Computed values

crystal & space group & case & method & remark & result \\
\hline
sapphire (alumina) & - & germanium–germanium complex (GeAl–GeAl), ground-state structure at each charge state q & HSE & the pair may not be bound; its two charges lie on unlike sites or axes; not checked against measurements & Fermi level above E$_{V}$ at which the stable charge state changes between +2 and 0, for a hydrostatic volume change of -1.5% 5.213 eV; Fermi level above E$_{V}$ at which the stable charge state changes between +2 and 0, for a hydrostatic volume change of +1.5% 4.999 eV; thermodynamic transition level ε(+2/0) relative to the valence band maximum under -2% biaxial strain in the (001) plane 5.318 eV; thermodynamic transition level ε(+2/0) relative to the valence band maximum under +2% biaxial strain in the (001) plane 4.664 eV; thermodynamic transition level (+2/0) relative to the valence band maximum, uniaxial stress along [100] giving -1% strain, energetically preferred orientation 5.142 eV; thermodynamic transition level (+2/0) relative to the valence band maximum, uniaxial stress along [100] giving +1% strain, energetically preferred orientation 5.026 eV \\
wurtzite GaN & P63mc & B on Ga's site next to Cd on Ga's site, in its lowest form at each charge & HSE & not checked against measurements & Fermi level above E$_{V}$ at which the stable charge state changes between 0 and -1, for a hydrostatic volume change of -1.5% 0.633 eV; Fermi level above E$_{V}$ at which the stable charge state changes between 0 and -1, for a hydrostatic volume change of +1.5% 0.652 eV; thermodynamic transition level ε(0/-1) relative to the valence band maximum under -2% biaxial strain in the (001) plane 0.595 eV; thermodynamic transition level ε(0/-1) relative to the valence band maximum under +2% biaxial strain in the (001) plane 0.571 eV; thermodynamic transition level (0/-1) relative to the valence band maximum, uniaxial stress along [100] giving -1% strain, energetically preferred orientation 0.612 eV; thermodynamic transition level (0/-1) relative to the valence band maximum, uniaxial stress along [100] giving +1% strain, energetically preferred orientation 0.612 eV \\
silicon & - & aluminum-vacancy complex (AlSi–VSi), ground-state structure at each charge state q & HSE & the spin is unsure; it may have changed its form & Fermi level above E$_{V}$ at which the stable charge state changes between 0 and -1, for a hydrostatic volume change of -1.5% 0.387 eV; Fermi level above E$_{V}$ at which the stable charge state changes between 0 and -1, for a hydrostatic volume change of +1.5% 0.455 eV; E$_{v}$-referenced 0/-1 charge-state transition energy at +2% biaxial strain in the (001) plane, most favourable orientation 0.375 eV; thermodynamic transition level (0/-1) relative to the valence band maximum, uniaxial stress along [110] giving -1% strain, energetically preferred orientation 0.315 eV \\
zinc-blende GaAs & F-43m & Ga on As's site next to Te on As's site, in its lowest form at each charge & HSE & - & Fermi level above E$_{V}$ at which the stable charge state changes between 0 and -1, for a hydrostatic volume change of -1.5% 0.541 eV; Fermi level above E$_{V}$ at which the stable charge state changes between 0 and -1, for a hydrostatic volume change of +1.5% 0.533 eV; E$_{v}$-referenced 0/-1 charge-state transition energy at -2% biaxial strain in the (001) plane, most favourable orientation 0.518 eV; E$_{v}$-referenced 0/-1 charge-state transition energy at +2% biaxial strain in the (001) plane, most favourable orientation 0.433 eV; thermodynamic transition level (0/-1) relative to the valence band maximum, uniaxial stress along [110] giving -1% strain, energetically preferred orientation 0.519 eV; thermodynamic transition level (0/-1) relative to the valence band maximum, uniaxial stress along [110] giving +1% strain, energetically preferred orientation 0.519 eV \\